DFT results

With HSE06 hybrid DFT, we obtain for Ga on As's site next to Zn on Ga's site in zinc-blende GaAs (F-43m) (charge 0, spin 1/2, about Cs symmetry, nucleus: As with 4 Ga at 2.45 to 2.46 Å, 4.02 Å from the atom with the most spin, mean of 2 alike) (remark: probably depends on the cell's size; the sign means little, as η is near 1) a quadrupole coupling eQVzz/h of ⁷⁵As of 19.8 MHz and a field-gradient asymmetry η of 0.94. Calculations on an As–Sc defect pair (AsN–ScGa) in GaN (charge +2, spin 1, about Cs symmetry, nucleus: As with 3 Ga at 2.39 to 2.41 Å and 1 Sc at 2.52 Å, part of the defect and with the most spin) with r2SCAN on HSE06 geometries yield a quadrupole coupling eQVzz/h of ⁷⁵As of -234 MHz and a net spin on the atom (in its Voronoi cell) of 0.694 electrons.